First-principles data

Ru substituting for Pb in PbO2 (Pnma) (1 in 8) was studied in HSE06, where its ΔE_sub equals -0.66 eV.
A substitutional germanium impurity at the carbon site (Ge(C)) (site 2 of 3) in NbSi4C5 (I-4m2, No. 119) (substitution level 1/25) was studied in PET-OMat-S (machine-learned potential), where its ΔE_sub equals 3.58 eV.
Within r2SCAN+rVV10, Au substituting for Pt in ZrTi2PtSi4 (Pm) (1 in 4) (remark: doubtful: it includes the strain energy of another functional's geometry) is found to have a ΔE_sub of 1.25 eV.
A substitutional lead impurity at the indium site (Pb(In)) (site 1 of 5) in Cu11In9 (P2/m, No. 10) (substitution level 1/18) was studied in r2SCAN+SOC (remark: doubtful: it includes the strain energy of another functional's geometry), where its ΔE_sub equals 0.91 eV.
A substitutional bromine impurity at the selenium site (Br(Se)) (site 2 of 2) in Ag2HgSiSe3Te (Cm, No. 8) (substitution level 1/12) was studied in GGA-PBEsol, where its ΔE_sub equals 0.14 eV.
Within MACE-MPA-0 (machine-learned potential), a substitutional gold impurity at the platinum site (Au(Pt)) in LuPtAs (P6_3/mmc, No. 194) (substitution level 1/12) is found to have a ΔE_sub of 0.76 eV.
Ga substituting for In (site 4 of 4) in In2SiO5 (P-1) (1 in 8) was studied in LDA (remark: doubtful: it includes the strain energy of another functional's geometry), where its ΔE_sub equals -0.70 eV.
Within r²SCAN, a substitutional calcium impurity at the hafnium site (Ca(Hf)) in polar orthorhombic HfO2 (Pca2_1, No. 29) (substitution level 1/8) is found to have a ΔE_sub of 6.71 eV.
Fe substituting for Al (site 2 of 7) in MoAl4 (Cm) (1 in 24) was studied in r²SCAN (remark: doubtful: it includes the strain energy of another functional's geometry), where its ΔE_sub equals 1.35 eV.
A substitutional gallium impurity at the cadmium site (Ga(Cd)) in Cs3CdBr5 (I4/mcm, No. 140) (substitution level 1/4) was studied in rSCAN (remark: doubtful: it includes the strain energy of another functional's geometry), where its ΔE_sub equals 1.34 eV.
A substitutional arsenic impurity at the germanium site (As(Ge)) in Si2GeSn (P-3m1, No. 164) (substitution level 1/8) was studied in vdW-DF3-opt1 (remark: doubtful: it includes the strain energy of another functional's geometry), where its ΔE_sub equals 0.48 eV.
Within PET-OMat-S (machine-learned potential), a substitutional chromium impurity at the molybdenum site (Cr(Mo)) (site 2 of 2) in Mo2Ru3Co3 (P-6m2, No. 187) (substitution level 1/6) is found to have a ΔE_sub of 0.39 eV.
P substituting for Ge (site 5 of 5) in Ge13Si (R3) (1 in 52) was studied in GGA-PBEsol (remark: doubtful), where its ΔE_sub equals 0.40 eV.
Within HSE06, a substitutional ruthenium impurity at the scandium site (Ru(Sc)) in Sc4C3 (I-43d, No. 220) (substitution level 1/16) (remark: doubtful: it includes the strain energy of another functional's geometry) is found to have a ΔE_sub of 2.80 eV.
Within MACE-MPA-0 (machine-learned potential), a substitutional tellurium impurity at the magnesium site (Te(Mg)) in MgO2 (Pa-3, No. 205) (substitution level 1/16) is found to have a ΔE_sub of 3.82 eV.
A substitutional antimony impurity at the silicon site (Sb(Si)) in Ag2ZnSiTe4 (I-42m, No. 121) (substitution level 1/5) was studied in MACE-MPA-0 (machine-learned potential), where its ΔE_sub equals 0.39 eV.
A substitutional germanium impurity at the silicon site (Ge(Si)) (next to 5 Hf, 3 Pd and 1 Si) in Hf2PdSi2 (C2/m, No. 12) (substitution level 1/12) was studied in BEEF-vdW (remark: doubtful: it includes the strain energy of another functional's geometry), where its ΔE_sub equals 0.62 eV.
Within HSE06, a substitutional lithium impurity at the gold site (Li(Au)) (next to 10 Au and 2 Sn) in ζ′-Au5Sn (substitution level 1/20) is found to have a ΔE_sub of -1.27 eV.
Within r2SCAN+SOC, a substitutional germanium impurity at the tin site (Ge(Sn)) in Cu3Sn2Bi (P6_3/mmc, No. 194) (substitution level 1/12) is found to have a ΔE_sub of 0.40 eV.
Within SevenNet-l3i5 (machine-learned potential), a substitutional sulfur impurity at the oxygen site (S(O)) (next to 1 Ir) in Ba2IrO4 (I4/mmm, No. 139) (substitution level 1/20) is found to have a ΔE_sub of 1.82 eV.
A substitutional zinc impurity at the aluminum site (Zn(Al)) (next to 3 As and 1 P) in Al2BPAs2 (P3m1, No. 156) (substitution level 1/8) was studied in WC (remark: doubtful: it includes the strain energy of another functional's geometry), where its ΔE_sub equals 0.74 eV.
Within MACE-MPA-0 (machine-learned potential), Mg substituting for Bi (site 1 of 2) in Sr2Bi2O5 (P21/m) (1 in 8) is found to have a ΔE_sub of -0.96 eV.
Within AM05, a substitutional palladium impurity at the lead site (Pd(Pb)) in rock salt PbTe (substitution level 1/16) is found to have a ΔE_sub of 1.83 eV.
A substitutional bismuth impurity at the tin site (Bi(Sn)) in YIn2SnSe4 (P2/m, No. 10) (substitution level 1/4) was studied in GGA-PBEsol, where its ΔE_sub equals 0.08 eV.